formula; theory; remark; ΔE_sub of Al relative to the most stable Al state there [eV]; energy of substitutional Al paired with an Mo-site vacancy, relative to the lowest-energy Al state there [eV]; excess energy of interstitial or interstitialcy Al over the most favorable Al state there [eV]
Al diffusion along the Σ19 (116)[1-10] symmetric tilt grain boundary in bcc Mo; r2SCAN; this method missed its lab check; 0.00; 0.80; 0.30